First-principles data

r2SCAN meta-GGA predicts that the (0001) surface of Au2AgZn4 in R-3m (13.8 Å film) (remark: doubtful) has a work function Φ of 4.18 eV.